{"formula": "ordered Sc₀.₇₅Al₀.₂₅N", "sg": "Cmmm, No. 65", "case": "(001) plane strained biaxially by -1.6%", "xc": "GGA-PBEsol", "remark": "without LO-TO splitting", "highest zone-center phonon [cm-1]": 713}